First-principles data

| crystal | space group | functional | direct optical absorption onset E_onset at 1 μm⁻¹ [eV] | calculated absorption onset energy minus bandgap [eV] | direct optical absorption onset E_onset at 10 μm⁻¹ [eV] | direct absorption coefficient at 589 nm [per μm] | theoretical maximum power conversion efficiency of a 0.5 μm thick solar cell from direct absorption [%] |
|---|---|---|---|---|---|---|---|
| monoclinic cesium thallium zinc bromide (CsTlZnBr4) | P2_1/m, no. 11 | r2SCAN+rVV10 shifted to the HSE06 gap | 4.57 | 0.12 | 5.20 | 0.00 | 0.0 |